Calculated properties

compound & case & method & remark & result \\
\hline
uncoated NiAl(110) substrate & ordered monolayer of the phosphonic acid C11H25O3P (R-PO(OH)2 → RPO3H* + ½ H2, R = undecyl), 4.33 molecules per nm², 1 per cell & rev-vdW-DF2 & - & tail gauche bond count 0 per cell; mean count of surface attachment bonds 2 per molecule; average distance from the adsorbate's O to the surface Al atoms it is bonded to 1.90 Å \\
bare GaN(10-10) & ordered monolayer of the phosphonic acid C8H19O3P (R-PO(OH)2 → RPO3H* + H*, R = octyl, H* on a surface anion), 4.06 molecules per nm², 2 per cell & rev-vdW-DF2 & protons moved, so the layer isn't quite the equation's product & tail gauche bond count 0 per cell; mean count of surface attachment bonds 1.5 per molecule; average distance from the adsorbate's O to the surface Ga atoms it is bonded to 1.86 Å \\